Calculations on PNbO4 (No. 65) with MACE-MPA-0+D3(BJ) (machine-learned potential) yield a mean atomic volume of 10.0 Å³/atom.